Calculated properties

Formula  System  Theory  Remark  Result
a Si dangling bond (backed by two N and one O) with added O near the interface of Si4O5N2 on Si(001)  4.1 Å into the amorphous Si4O5N2 from interface 1  r²SCAN  one site in one model; one charge is only metastable; a lower structure may be missing; the passivant also bonds to other atoms; its rebonding leaves an atom further out short of a bond; the same calculation in HSE06 missed its lab check  +1/0 CTL with respect to the VBM of Si -0.07 eV
S on the N site of a two-Si-coordinated N dangling bond near the Si<sub>2</sub>N<sub>2</sub>O/Si(001) interface  0.4 Å into the amorphous Si2N2O from interface 1  HSE  one site in one model; one charge is only metastable; the defect moves or rebonds away from this site; this method missed its lab check  +2/0 CTL with respect to the VBM of Si -0.13 eV
missing O atom near the interface of a SiO<sub>2</sub> film on Si(001)  0.5 Å into the amorphous SiO2 from interface 1  HISS  one site in one model; a metastable level in HSE06; the same calculation in HSE06 missed its lab check  +2/+1 CTL with respect to the VBM of Si 0.31 eV
V_Si near the interface of HfO<sub>2</sub> over SiO<sub>2</sub> on Si(001)  1.7 Å into the Si from interface 1, the upper (001) face of Si against SiO2, at a site bonded to 4 Si  HSE  one site in one model; includes a wider rearrangement of the stack; this method missed its lab check  0/-1 CTL with respect to the VBM of Si 0.65 eV; (0/-1) charge transition level below the CBM of Si 0.48 eV; defect level (0/-1) above E<sub>V</sub> of a-SiO<sub>2</sub> 4.60 eV; thermodynamic transition level (0/-1), energy below the conduction band minimum of amorphous SiO<sub>2</sub> 2.87 eV; defect level (0/-1) above E<sub>V</sub> of a-HfO<sub>2</sub> 3.85 eV; thermodynamic transition level (0/-1), energy below the conduction band minimum of amorphous HfO<sub>2</sub> 1.71 eV
interstitial O near the interface of Al2O3 on Si(001)  5.2 Å into the amorphous Al2O3 from interface 2, the lower (001) face of Si against Al2O3, bonded to 2 Al + 1 O at charge 0, bonded to 3 Al at charge -2  HSE  one site in one model; one charge is only metastable; its depth differs with its charge; this method missed its lab check  0/-2 CTL with respect to the VBM of Si -0.92 eV; (0/-2) charge transition level below the CBM of Si 2.05 eV; defect level (0/-2) above E<sub>V</sub> of a-Al<sub>2</sub>O<sub>3</sub> 2.08 eV; thermodynamic transition level (0/-2), energy below the conduction band minimum of amorphous Al<sub>2</sub>O<sub>3</sub> 3.35 eV
H interstitial near the interfaces of Hf<sub>0.5</sub>Zr<sub>0.5</sub>O<sub>2</sub> on SiO<sub>2</sub> on Si(001)  0.7 Å into the amorphous SiO2 from interface 2, the first interface of SiO2 with Hf0.5Zr0.5O2, bonded to 1 O at charge +1, bonded to 1 Hf + 1 Zr at charge -1  TASK  one site in one model; one charge is only metastable; the H stays a proton, with its electrons on the stack's own atoms; the same calculation in HSE06 missed its lab check  +1/0 CTL with respect to the VBM of Si 1.48 eV